According to rigid-ion Morse (force field), MgTiO3 (C2/m) (+3% biaxial strain in the (001) plane) has a strain energy of 12.91 meV/atom and a mean in-plane stress (negative in compression) of 6.390 GPa.
At the PET-MAD-S 1.6 (machine-learned potential) level, rock-salt LaAs ((110) plane strained biaxially by -1.5%) shows a strain energy of 5.626 meV/atom and a mean in-plane stress (negative in compression) of -2.081 GPa.
At the PET-OMAD-S (machine-learned potential) level, Ca2CdGeO5 (Pmm2) (+4.5% shear, axes [100] and [001]) shows a strain energy of 0.905 meV/atom and a shear stress σ_s of 0.323 GPa.
According to PBEsol, paraelectric LiNbO3 ((0001) plane strained biaxially by +3%) has a strain energy of 15.09 meV/atom and a mean in-plane stress (negative in compression) of 7.203 GPa.